Computed values

TaNb8 (No. 139), (100)-oriented surface, d_slab = 9.8 Å | LDA (remark: doubtful: it includes the strain energy of another functional's geometry) | specific surface energy 2.75 J/m^2
ZrRhAg2 (No. 139), (100)-oriented surface, d_slab = 7.6 Å | HSEsol (remark: doubtful: it includes the strain energy of another functional's geometry) | specific surface energy 1.88 J/m^2
MoSi3C4 (No. 8), (010)-oriented surface, d_slab = 4.6 Å | r²SCAN | specific surface energy 2.17 J/m^2
Y6SiTe3S2 (C2/m), (100) surface, 10.0 Å film | rev-vdW-DF2 (remark: doubtful: it includes the strain energy of another functional's geometry) | specific surface energy 1.34 J/m^2
Co2Ni2GeSi3 (No. 42), (110)-oriented surface, d_slab = 8.8 Å | PBEsol | specific surface energy 1.37 J/m^2
Rb2NaMnF6 (No. 139), (100)-oriented surface, d_slab = 5.9 Å | r²SCAN | specific surface energy 0.45 J/m^2
Co4GaSe8 (F-43m), (001) surface, 10.0 Å film | vdW-DF3-opt1 (remark: doubtful: it includes the strain energy of another functional's geometry) | specific surface energy 0.45 J/m^2
aluminium arsenate (No. 4), (100)-oriented surface, d_slab = 8.9 Å | PBEsol (remark: doubtful: a missing or small moment may come from starting with too little spin, or none) | specific surface energy 1.90 J/m^2
RbCl2F (No. 8), (010)-oriented surface, d_slab = 4.6 Å | LDA (remark: doubtful: it includes the strain energy of another functional's geometry) | specific surface energy 0.16 J/m^2
rock-salt scandium arsenide (No. 225), (001)-oriented surface, d_slab = 10.8 Å | HSE06 (remark: doubtful: it includes the strain energy of another functional's geometry) | specific surface energy 0.71 J/m^2
SrAs (No. 71), (100)-oriented surface, d_slab = 9.1 Å | r²SCAN | specific surface energy 0.69 J/m^2
Cd4HgSeTe4 (No. 8), (010)-oriented surface, d_slab = 9.1 Å | r2SCAN+SOC (remark: doubtful: it includes the strain energy of another functional's geometry) | specific surface energy 0.25 J/m^2
CoNi (No. 62), (010)-oriented surface, d_slab = 7.9 Å | r2SCAN+rVV10 (remark: doubtful: it includes the strain energy of another functional's geometry) | specific surface energy 2.61 J/m^2
LaCo2P2 (No. 129), (100)-oriented surface, d_slab = 4.0 Å | PBEsol | specific surface energy 1.41 J/m^2
GaAl5 (P-6m2), (11-20) surface, 4.3 Å film | PET-OMAD-S (machine-learned potential) | specific surface energy 1.02 J/m^2
Ta4Cr (No. 87), (100)-oriented surface, d_slab = 10.8 Å | r²SCAN | specific surface energy 3.05 J/m^2
MgZrPtPd (No. 216), (110)-oriented surface, d_slab = 9.2 Å | r²SCAN | specific surface energy 1.42 J/m^2
NaLi2Sb (No. 225), (110)-oriented surface, d_slab = 21.5 Å | MS0 (remark: doubtful: it includes the strain energy of another functional's geometry) | specific surface energy 0.53 J/m^2
MnB4 (Pnnm), (010) surface, 16.0 Å film | HSE06 (remark: doubtful: it includes the strain energy of another functional's geometry) | specific surface energy 4.07 J/m^2
low-cristobalite beryllium fluoride, (001)-oriented surface, d_slab = 8.3 Å | WC (remark: doubtful: it includes the strain energy of another functional's geometry) | specific surface energy 1.02 J/m^2
TiV2C2 (No. 166), (11-20)-oriented surface, d_slab = 8.8 Å | HSE06 (remark: doubtful: it includes the strain energy of another functional's geometry) | specific surface energy 3.59 J/m^2
SrMg4Ga2 (No. 65), (100)-oriented surface, d_slab = 9.0 Å | r2SCAN+SOC (remark: doubtful: it includes the strain energy of another functional's geometry) | specific surface energy 0.89 J/m^2
FePt3 (No. 139), (100)-oriented surface, d_slab = 3.9 Å | PBEsol | specific surface energy 2.31 J/m^2
Y3Sn7 (No. 65), (100)-oriented surface, d_slab = 6.5 Å | PET-OMAD-S (machine-learned potential) (remark: doubtful: the cells may differ in a second way, such as a distortion that only some of them made, so their differences needn't come from the stated change) | specific surface energy 0.93 J/m^2
Ti2TaMo3 (P4mm), (110) surface, 4.4 Å film | HSE06 (remark: doubtful: it includes the strain energy of another functional's geometry) | specific surface energy 2.53 J/m^2
Ta5W (No. 65), (010)-oriented surface, d_slab = 13.9 Å | BEEF-vdW (remark: doubtful: it includes the strain energy of another functional's geometry) | specific surface energy 2.61 J/m^2
Fe2IrRh6 (No. 12), (001)-oriented surface, d_slab = 19.3 Å | r²SCAN | specific surface energy 2.21 J/m^2
Zr3IrGa5 (P-62m), (10-10) surface, 17.2 Å film | PBEsol | specific surface energy 1.65 J/m^2
NbW4Mo (C2/m), (100) surface, 3.9 Å film | r2SCAN+SOC | specific surface energy 3.58 J/m^2
CuCo2As2O8 (No. 2), (001)-oriented surface, d_slab = 12.4 Å | HSE06 | specific surface energy 0.37 J/m^2
Cs2RbAsF6 (No. 225), (110)-oriented surface, d_slab = 6.6 Å | PET-MAD-S 1.6+D3(BJ) (machine-learned potential) | specific surface energy 0.25 J/m^2
FrAuI2Cl (No. 139), (100)-oriented surface, d_slab = 4.1 Å | PBEsol | specific surface energy 0.15 J/m^2